Calculated properties

Ca3Ni13Sr (space group R3m, No. 160) / r²SCAN / calculated energy band gap 0.00 eV
LiBa2HgPSF2 (space group P2221), (110) surface / r²SCAN / γ_surf 0.55 J m⁻²
CsF3Tl (space group Fm-3m, No. 225), (100) surface plane / r2SCAN+rVV10 / γ_surf 0.33 J m⁻²
Na2O9Ti4 (space group P-3c1, No. 165) / HSE / calculated direct gap Eg^dir 4.80 eV